Calculated properties

[VASP (PBE, k-mesh)] NV⁻ in 3C-SiC with cap Ge+Ge and back C at (−2, −2, +0.5)% strain: zero-phonon line = 0.9910 eV, radiative recombination lifetime = 99.3 ns, Stark dipole Δμz = 1.06 D
[ΔSCF with r2SCAN (spin-purified singlet)] eight-atom substitutional C defect occupying (0,0), (0,1), (1,0), (1,1) on the B sublattice and (0,-1), (0,0), (1,-1), (1,0) on the N sublattice of hexagonal BN subjected to (−0.5, +2)% strain: zero-phonon line = 1.859 eV
[VASP (PBE, k-mesh)] singly negative NV centre in zinc-blende SiC subjected to a lattice strain of (−1, −1, −1) percent: zero-phonon line = 0.9780 eV, Stark dipole Δμz = 0.564 D